With DFT-PBEsol, we obtain for the Ag_Cd defect (site 3 of 5) in ZnCd₅S₅Te (P3m1) (1-in-20 replacement) (remark: doubtful: the moment doesn't fit the electron count, so bands are partly filled on this k-mesh) a calculated E_gap (HOMO-LUMO) of 0.000 eV.
Calculations on the V_Al× defect in BiAlO₄ (Cmmm) (cell size N_atoms = 24) with DFT-PBEsol yield a calculated E_gap (HOMO-LUMO) of 0.000 eV.